Simulation summary

Calculations on melt-quenched amorphous Ge<sub>27</sub>Sb<sub>25</sub>Te<sub>48</sub> with r2SCAN+D3 (remark: a learned potential made the glass) yield an energy of formation per atom of 0.0356 eV per atom.

Calculations on amorphous Si16Sb15Se34.5Te34.5 with r2SCAN+D3 (remark: a learned potential made the glass) yield an energy of formation per atom of -0.157 eV per atom.

With r2SCAN+D3, we obtain for amorphous As27Ge6Ga5Te62 (remark: a learned potential made the glass) an energy of formation per atom of 0.0557 eV per atom.

Calculations on melt-quenched amorphous Si<sub>0.94</sub>La<sub>0.06</sub>O<sub>1.97</sub> with DFT (r2SCAN) (remark: a learned potential made the glass) yield an energy of formation per atom of -2.97 eV per atom.

Calculations on melt-quenched amorphous Ge<sub>31</sub>S<sub>11</sub>Se<sub>58</sub> with r2SCAN+D3 (remark: a learned potential made the glass) yield an energy of formation per atom of -0.183 eV per atom.

With r2SCAN+D3, we obtain for melt-quenched amorphous As<sub>24</sub>Se<sub>27.4</sub>Te<sub>48.6</sub> (remark: a learned potential made the glass) an energy of formation per atom of 0.0702 eV per atom.

Calculations on amorphous As18Te67.2Se14.8 with r2SCAN+D3 (remark: a learned potential made the glass) yield an energy of formation per atom of 0.0936 eV per atom.

With DFT (r2SCAN), we obtain for melt-quenched amorphous Sr<sub>0.41</sub>Al<sub>0.32</sub>Si<sub>0.15</sub>La<sub>0.12</sub>O<sub>1.37</sub> (remark: a learned potential made the glass) an energy of formation per atom of -3.227 eV per atom.